Calculated properties

LAK on r²SCAN geometries predicts that an O atom (neighbours Zn at 1.99 Å (which has 4 O), Zn at 2.09 Å (4 O), In at 2.10 Å (5 O), In at 2.25 Å (6 O); 1.68 Å from the defect) at an O vacancy (charge +2; the missing O was bonded to 2 In and 2 Zn; nearest metals Zn at 1.9 Å, In at 1.9 Å, Zn at 2.0 Å, In at 2.5 Å and Zn at 3.0 Å) in amorphous In-Zn oxide (In:Zn = 1:2) (remark: such values missed their lab check; a learned potential made the glass) has a C_Q(¹⁷O) of -2.69 MHz and a η (EFG) of 0.17. rev-vdW-DF2 predicts that the band of the antisymmetric Si-O stretch of O bonded to two Si (one mode per cell) at the reacting site before the step O-SiMe3* + BCl3 → O-BCl2* + SiMe3Cl (earlier: SiMe3(NMe2) binds at O-H and loses NMe2 as HNMe2) on α-cristobalite SiO2(101) with 4.9 single silanols per nm² (1.6 nm² cell) has a mean length of the bonds involved in the stretch of 1.640 Å. BEEF-vdW on rescaled rev-vdW-DF2 geometries gives Sn in place of one Si atom 4.5 Å below the Mo/Si-terminated tetragonal MoSi2(110) surface (remark: the same calculation in rev-vdW-DF2 missed its lab check on pure metals) an E$_f$(Sn_Si) with μ_Sn from solid α-Sn and μ_Si from solid Si of 2.20 eV. r2SCAN gives polar orthorhombic (Pca21) ZrO2 with N on 1.56% of the anion sites and H on 1.56% of the anion sites (stress-free, Zr32O62NH cell, uniform polarization reversal through the tetragonal structure) (remark: not checked against measurements) a polarisation switching barrier of 38.2 meV per formula unit, an E$_{reversed}$ − E$_{initial}$ (dopants fixed in place) of 2.0 meV per formula unit and a ferroelectric polarization P$_s$ along c, half of the total reversal 2P_s of 50.3 μC/cm². optB88-vdW//rev-vdW-DF2 gives the dissociation of adsorbed CH$_2$CCH into adsorbed CHCCH and H on Ir(100) (remark: not checked against measurements) a ΔE$_r$ (each adsorbed species calculated separately) of 0.42 eV. binary-encounter-Bethe (BEB) theory on G0W0 levels//ωB97X-D3(BJ) gives gaseous GaMe2(Me-amd) (name: (N,N'-dimethylacetamidinato)dimethylgallium) (remark: not checked against measurements) an electron energy at the peak of the ionisation cross section of 74 eV. HSE06 on r²SCAN geometries gives a Ga atom (bonded to 4 O; 3.58 Å from the defect) at an O vacancy holding two H (charge +2; as one H on metal and a hydroxyl; the missing O was bonded to 2 Ga and 1 Zn; nearest metals Zn at 1.7 Å, Ga at 1.8 Å, Ga at 3.1 Å, Ga at 3.3 Å and Ga at 3.3 Å) in amorphous gallium zinc oxide with an atomic Ga:Zn ratio of 2:1 (remark: such values missed their lab check; a learned potential made the glass; includes a lasting rearrangement of the glass) a nuclear quadrupole coupling constant C_Q of ⁷¹Ga of -15.8 MHz. DD-PBE0 on HSE06 geometries gives Sc on the Si site in 4H-silicon carbide (4H, k site of the Si sublattice, charge state 0 with S = 1/2, near-Cs symmetry) a total spin-up minus spin-down population of the C atoms of 0.87 electrons, a total spin-up minus spin-down population of the Sc atoms of 0.10 electrons and a total spin-up minus spin-down population of the Si atoms of 0.03 electrons. PBEsol on HSE06 geometries predicts that La on Zr's site next to La on Zr's site in ZrSiO4 (I41/amd) (charge -1, spin 1/2, about Cs symmetry, nucleus: O with 1 Si at 1.60 Å, 1 Zr at 2.14 Å and 1 La at 2.53 Å, 2.44 Å from the atom with the most spin) has an isotropic ¹⁷O HFCC of -5.34 MHz, an anisotropic ¹⁷O hyperfine coupling constant b (A∥ = a + 2b) of -23.2 MHz, a ¹⁷O quadrupole coupling constant of 3.16 MHz and a N↑ − N↓ in the atom's Voronoi cell of 0.145 electrons. DD-r²SCAN + one-dimensional multiphonon theory with HSE06 coupling gives a H interstitial defect in cubic zinc sulfide (total magnetic moment 1 μB for q = 0 and 0 μB for q = -1) (remark: one charge is never the lowest (negative U); from an extrapolated curve; other routes probably dominate; such values missed their lab check badly, and real capture can be far faster) a direct non-radiative multiphonon capture cross-section for holes at 300 K, defect initially in charge state -1 of 1.2e-21 cm². rev-vdW-DF2 gives *MoO$_2$ → *MoO + *O on Mo(110) predosed with carbon to 7.1 atoms nm⁻² (A = 1.12 nm²) (remark: the layer has a lower arrangement that the search missed; the surface itself rearranges; the search may have missed a lower arrangement of the layer; may include a further rebuilding of the surface) a breaking Mo-O bond distance at the TS of 4.00 Å, a ν‡ (magnitude of the imaginary frequency, fixed slab) of 124 cm⁻¹, a Q$_{ads}$^TS (Bader, net) of -1.07 e and a ZPVE correction to the forward barrier height of -0.02 eV. r2SCAN gives an O atom (bonded to 3 In; 2.84 Å from the defect) at an O vacancy with one H 2.9 Å away (charge -1; as H on metal; the missing O was bonded to 2 In, 1 Ga and 1 Zn; the metals nearest to the vacant site are In at 1.4 Å, Ga at 1.7 Å, In at 2.5 Å, Zn at 2.5 Å and In at 3.6 Å) in amorphous In-Ga-Zn oxide (In:Ga:Zn = 3:1:1) (remark: not checked against measurements; a learned potential made the glass; metals trap two of the electrons, and in HSE06 such forms are almost never as stable as charge +1; without the cell's charged background, about 0.2 eV higher per unit of positive charge; with the core hole its sign may differ) an initial-state O 1s core-level binding energy shift relative to the O average in the defect-free film of -0.06 eV and an O 1s binding energy shift without final-state effects, relative to the same atom in the absence of the defect of 0.18 eV. r²SCAN molecular dynamics predicts that the recoil ejection of Hf from the surface of ($\bar{1}$11) surface of monoclinic HfO$_2$, originally clean, then Cl-substituted (O replaced by 2 Cl, 0.8 per nm²) (Hf given momentum along the outward surface normal, 5 Hf-O and 2 Hf-Cl bonds to the rest of the surface, Δz = 1.77 Å below the highest atom, 1.31 nm² cell, 0 K) (remark: not checked against measurements) has an estimated asymptotic outward kinetic energy of HfCl$_2$O for an initial recoil energy of 25.53 eV of 4.19 eV, an estimated asymptotic outward kinetic energy of HfCl$_2$O for an initial recoil energy of 28.31 eV of 7.08 eV and an estimated asymptotic outward kinetic energy of HfCl$_2$O for an initial recoil energy of 34.81 eV of 12.39 eV. r²SCAN+rVV10 predicts that an unsupported (001) nanosheet comprising 6 cationic layers of antipolar Pbca-Hf$_{0.5}$Zr$_{0.5}$O$_2$ (indexed on a 10.0 × 5.2 × 5.1 Å cell, Hf/Zr in alternating planes, bare, 1 Sr_Hf + 1 V_O per 53 Å² cell, dopants in the middle layers) (remark: not checked against measurements; the doped film is only metastable) has an average bond-vector distortion on doping, cation layer 1 from the surface, two-face average of 0.25 Å, an average bond-vector distortion on doping, cation layer 2 from the surface, two-face average of 0.19 Å and an average bond-vector distortion on doping, cation layer 3 from the surface, two-face average of 0.26 Å. binary-encounter-Bethe (BEB) theory on G0W0 levels//ωB97X-D3(BJ) gives gaseous BF3(thf) (name: trifluoro(tetrahydrofuran)boron) (remark: not checked against measurements) a σ$_{ion}$ (total, electron impact, 15 eV) of 0.516 Å², a σ$_{ion}$ (total, electron impact, 20 eV) of 3.23 Å², a σ$_{ion}$ (total, electron impact, 30 eV) of 8.55 Å², a σ$_{ion}$ (total, electron impact, 50 eV) of 13.9 Å², a σ$_{ion}$ (total, electron impact, 70 eV) of 15.8 Å² and a σ$_{ion}$ (total, electron impact, 100 eV) of 16.3 Å². HISS gives O on F's site in CaF2 (Fm-3m) (net spin 0 μB at charge +1 and 1 μB at charge 0) (remark: a lower electronic state was found; one vibration describes it poorly; the carrier changes its orbital on the way; from an extrapolated curve; such barriers missed their lab check, and real ones can be far lower) a classical h⁺ capture barrier (CCD curve crossing, q$_{initial}$ = 0) of 0.30 eV. PBEsol on HSE06 geometries gives Sr on Hf's site next to Sr on Hf's site in HfZrO4 (Pc) (polar orthorhombic phase, Hf and Zr in alternate (001) planes, charge -1, spin 1/2, about C1 symmetry, nucleus: Zr with 7 O at 2.03 to 2.38 Å, 2.11 Å from the atom with the most spin) (remark: this charge is never the stable one; the sign means little, as η is near 1) a quadrupolar coupling constant of ⁹¹Zr of -20.4 MHz. r2SCAN gives InAlP$_2$ (P-4m2) at a substitutional Sn doping level of 1.4×10²¹/cm³ (12.5% of In positions) (neutral dopants arranged periodically in an ordered alloy, cell fixed to the undoped r2SCAN cell) (remark: not checked against measurements) a change in the Fermi level's height above the CBM on including SOC (rigid bands of the undoped host filled with as many electrons) of 0.023 eV. G0W0@ωB97X-D3(BJ)//ωB97X-D3(BJ) gives gaseous Cu(nacnac)(OH2) (name: aqua(N,N'-dimethyl-2,4-pentanediiminato)copper) (remark: not checked against measurements) a BE of occupied level 19 (levels counted from the highest, degeneracies grouped) of 15.7 eV, a BE of occupied level 20 (levels counted from the highest, degeneracies grouped) of 15.9 eV, a BE of occupied level 21 (levels counted from the highest, degeneracies grouped) of 16.4 eV, a BE of occupied level 22 (levels counted from the highest, degeneracies grouped) of 17.7 eV, a BE of occupied level 23 (levels counted from the highest, degeneracies grouped) of 20.0 eV and a BE of occupied level 24 (levels counted from the highest, degeneracies grouped) of 20.6 eV. ωB97M-V/SMD//B3LYP-D4 predicts that the H3O⁺-promoted hydrolysis of the Si–N bond of the Si3N4 model cluster SiF3-NHSi(OH)3 in water (1 M etchant, 3 more waters treated explicitly, associative channel) (remark: this method missed its lab check) has a third-intermediate (adduct) electronic energy relative to the reactants at infinite separation of -79.8 kJ mol⁻¹, an electronic energy of the fourth transition structure (breaking of the Si–N bond) measured from the reactants at infinite separation of -51.0 kJ mol⁻¹ and a ΔE$_{el}$(separated reactants → product complex) of -99.5 kJ mol⁻¹. ωB97X-D3(BJ) gives the transition state of the gas-phase protolysis Ti(NH2)I3 + NH3 → Ti(NH2)2I2 + HI (singlet path) a distance between the H and I atoms of the bond being made of 1.76 Å and a forming-bond H-I Mayer BO of 0.75. r2SCAN predicts that an N dangling bond bonded to two Si, close to the interface of Si$_3$N$_4$ on polar Al$_{0.25}$Ga$_{0.75}$N faces (interface 1, a-Si$_3$N$_4$ on the metal face of Al$_{0.25}$Ga$_{0.75}$N(0001), 2.8 Å into the Si$_3$N$_4$) (remark: one site in one model; the same calculation in HSE06 missed its lab check) has an E(0/-1) − E$_V$, with E$_V$ of Al$_{0.25}$Ga$_{0.75}$N of 1.01 eV. RPBE on r²SCAN+rVV10 geometries gives a short-circuited Mo(110)/Hf$_{0.5}$Zr$_{0.5}$O$_2$(001)/Mo(110) capacitor with a polar Pca2_1 film (8 cation planes thick, ordered alloy, bcc Mo strained to fit the film, abrupt single-domain model, polarization counted from cubic fluorite, with 1/2 F added for each outermost cation at its top interface, at the top electrode) (remark: the same calculation in r2SCAN+rVV10 missed its lab check; includes any change in the interface's bonding) a switching-induced shift of the electron injection barrier (P away from minus toward the electrode) of -0.48 eV. binary-encounter-Bethe (BEB) theory on Hartree-Fock orbitals with an ωB97M-V threshold gives gaseous MgCp(SiMe3) (name: (cyclopentadienyl)(trimethylsilyl)magnesium) (remark: not checked against measurements) an electron energy at the peak of the ionisation cross section of 67 eV.